DFT results

At the PET-MAD-S 1.6 (machine-learned potential) level, C$_{N}$ (site 3 of 5) in InGa$_5$N$_5$Sb (space group P3m1) (1/15 substitution) shows a ΔE$_{sub}$ of 2.52 eV.
At the PBEsol level, V$_{Mo}^{0}$ in WMoCuAl$_5$ (space group P4/mmm) (32-atom host supercell) shows a mean density of states in a window of roughly ±0.4 eV centred on E$_F$ of 0.246 states/eV per atom.
At the PBEsol+D3(BJ) level, I$_{Se}$ in Mg$_2$CuGaSe$_4$ (space group I-42m) (1/20 substitution) (remark: doubtful: the moment doesn't fit the electron count, so bands are partly filled on this k-mesh) shows a net spin magnetisation per cell of 0.889 Bohr magnetons and a highest spin magnetic moment among all atomic sites of 0.247 Bohr magnetons.
According to HISS, In$_2$GaPSb$_2$ (space group I-4m2) has a CBM effective mass of 0.05 m_0.
At the HSE06 level, Lu$_{Zr}$ in Ti$_2$ZrMoC$_4$ (space group R3m) (1/4 substitution) shows a mean density of states in a window of roughly ±0.4 eV centred on E$_F$ of 0.173 states/eV per atom.
At the r2SCAN level, V$_{Zn}^{0}$ in a sheet of CdZn$_2$Se$_3$ (36 atoms per supercell, pure elements as reference) shows a formation energy of 2.70 eV.
At the LDA level, a two-dimensional structure of Mn$_2$Ga$_2$Se$_5$ (space group P-3m1) (1 monolayer) (remark: not the ground state) shows a net magnetic moment μ of 1.05 μ_B/atom.
According to r²SCAN+D4, P$_{i}^{0}$ in Ga$_6$NP$_5$ (space group C222) (24-atom host supercell) has a net spin magnetisation per cell of 1 Bohr magnetons and a highest spin magnetic moment among all atomic sites of 0.138 Bohr magnetons.
At the MACE-MPA-0 (machine-learned potential) level, Bi$_{Nb}$ in a sheet of NbS$_2$ (1/12 substitution) (remark: doubtful) shows a ΔE$_{sub}$ of 3.36 eV.
According to HISS, the (010) surface of Y2Te3 (space group Fddd) (12.1 Å film) (remark: doubtful: it includes the strain energy of another functional's geometry) has a specific surface energy of 0.38 J/m².
According to LDA, Ge$_{Sn}$ (next to 2 Bi, 6 Sc and 4 Sn) in Sc$_2$Sn$_3$Bi (space group I4$_1$/amd) (1/12 substitution) has a mean density of states in a window of roughly ±0.4 eV centred on E$_F$ of 0.472 states/eV per atom.
At the PET-MAD-S 1.6 (machine-learned potential) level, the (100) face of orthorhombic Al3GaInP5 (space group Imm2, #44) (7.8 Å thick) shows a specific surface energy of 0.90 J/m².
According to PBEsol, Ta$_{Re}$ in Ba$_2$CaReO$_6$ (space group I4/m) (1/4 substitution) has a mean density of states in a window of roughly ±0.4 eV centred on E$_F$ of 0.340 states/eV per atom.
At the r²SCAN+rVV10 level, S$_{i}^{0}$ in La$_3$CrAlS$_7$ (space group P6$_3$) (24-atom host supercell) shows a net spin magnetisation per cell of 8 Bohr magnetons and a highest spin magnetic moment among all atomic sites of 3.431 Bohr magnetons.
At the PBEsol level, In2SnGeO7 (space group Cm) shows a CBM effective mass of 0.22 m_0.
At the PBEsol level, the (11-20) surface of CdAlSbSe (space group R3m) (d$_{slab}$ = 15.2 Å) shows a CBM depth below vacuum of 4.16 eV.
According to HSE06, Ba3ZnInGe2 (space group C2/c) (remark: doubtful: it includes the strain energy of another functional's geometry) has an enthalpy of formation of -0.53 eV per atom.
According to r²SCAN+SOC, a neutral Zn-on-Y antisite (next to 2 Se, 3 Te and 1 Zn) in Y8ZnTe4Se3 (space group R-3m) (32-atom cell) has a mean density of states in a window of roughly ±0.4 eV centred on E$_F$ of 0.384 states/eV per atom.
According to TASK, V$_{Mo}^{0}$ (site 3 of 3) in WMo$_5$N$_6$ (space group R32) (48-atom host supercell) has a mean density of states in a window of roughly ±0.4 eV centred on E$_F$ of 0.465 states/eV per atom.
According to HSE06, Y$_3$Ag$_3$Al$_7$Ge (space group Cm) (two solute atoms near each other) (remark: doubtful: it includes the strain energy of another functional's geometry) has a binding energy E$_b$ of the defect pair (negative for attraction) of 0.019 eV.
According to HSE06, CaFe$_2$Si$_2$ (space group I4/mmm) has a mean density of states in a window of roughly ±0.2 eV centred on E$_F$ of 0.431 states/eV per atom, a DOS spin polarization near E$_F$ of -9.55 % and a highest spin magnetic moment among all atomic sites of 2.787 Bohr magnetons.
According to SCAN+rVV10, Se$_{S}$ (site 1 of 3) in a sheet of In$_2$Ga$_2$S$_3$Te$_3$ (1/6 substitution) (remark: doubtful: it includes the strain energy of another functional's geometry) has a ΔE$_{sub}$ of 0.21 eV.
At the PBEsol level, Fe substituting for Al (site 1 of 3) in Pd4NiAl5 (space group P4/mmm) (1 in 20) shows a mean density of states in a window of roughly ±0.4 eV centred on E$_F$ of 0.417 states/eV per atom, a DOS spin polarization near E$_F$ of -14.56 %, a net spin magnetisation per cell of 3.213 Bohr magnetons and a highest spin magnetic moment among all atomic sites of 3.024 Bohr magnetons.
According to MVS, Fe$_3$C (space group Pnma) has a mean density of states in a window of roughly ±0.4 eV centred on E$_F$ of 0.594 states/eV per atom, a DOS spin polarization near E$_F$ of -46.47 % and a highest spin magnetic moment among all atomic sites of 2.396 Bohr magnetons.
According to PET-OMat-S+D3(BJ) (machine-learned potential), the (11-20) surface of Sr$_3$SSe$_2$ (space group P-3m1) (d$_{slab}$ = 10.8 Å) has a specific surface energy of 0.95 J/m².
At the MACE-MPA-0 (machine-learned potential) level, the (101) surface of SrCo$_2$Sb$_2$ (space group I4/mmm) (d$_{slab}$ = 4.0 Å) shows a specific surface energy of 0.72 J/m².
At the r²SCAN+D3(BJ)-ATM level, SrRuSb$_2$ (space group P4/nmm) shows an average volume per atom of 26.2 Å^3/atom.
At the optB88-vdW level, PtRhNiAl$_3$ (space group I4/mmm) shows an enthalpy of formation of -0.89 eV per atom.
According to HSE12, a thin film exposing the (100) face of CaPd$_2$InGa (thickness t ≈ 9 Å (ordered-cell indices), Si substitution at the outermost Ga sites) has an E$_{vac}$ − E$_F$ of 3.83 eV.
At the r²SCAN+SOC level, WTiSiC$_3$ (space group P3m1) shows a mean density of states in a window of roughly ±0.4 eV centred on E$_F$ of 0.345 states/eV per atom.
At the PBEsol level, the (010) surface of TiNbRu3Al (space group Amm2) (6.4 Å film) shows a mean density of states in a window of roughly ±0.2 eV centred on E$_F$ of 0.683 states/eV per atom.
At the r²SCAN+SOC level, Sn$_{Si}$ (site 6 of 7) in Si$_7$C$_3$Ge$_4$ (space group P1) (1/14 substitution) (remark: doubtful: it includes the strain energy of another functional's geometry) shows a ΔE$_{sub}$ of 0.49 eV.